Formula; System; Method; Remark; Mean length of the stretching bonds [Å]
OH-terminated amorphous SiO2 (4.1 OH nm⁻²); "band of the Si-O stretch of OH bonded to Si (mixed with the motion of the slab's own bonds; bend of OH bonded to Si; one mode per cell) at the reacting site after the step O-H* + Si2Cl6 → O-Si(SiCl3)Cl2* + HCl (SiCl3 = trichlorosilyl), lateral cell size 1.5 nm²"; rev-vdW-DF2; "one small patch, and a learned potential made the glass; the product may have lower forms"; 1.642
clean Si(001)-(2×1) surface; band of the Si-H stretch of SiH bonded to three Si (one mode per cell) at the reacting site after the step PH3(g) → PH2* + H* (at the two atoms of one dimer (bare Si and bare Si)), lateral cell size 2.4 nm²; DFT-PBEsol; the product may have lower forms; 1.506
β-Si3N4(0001) (NH2: 6.0 nm⁻², NH: 6.0 nm⁻²); "band of the Si-N stretch of NH bonded to Hf and Si (mixed with the motion of the slab's own bonds; one mode per cell) at the reacting site after the step N-H* + Hf(MeCp)2Me(OMe) → N-Hf(MeCp)2(OMe)* + CH4, lateral cell size 1.5 nm²"; DFT-PBEsol; the product may have lower forms; 1.731